DFT results

crystal, case, functional, remark, "most negative segregation energy among the sites, from the most stable site in bulk Cu (negative = attractive) [eV]"
O at the Σ9 (111)/(-1-15)[1-10] asymmetric tilt grain boundary in fcc Cu, solute coverage 1.0 atoms/nm², r²SCAN, this method missed its lab check; a lower structure may exist, -0.83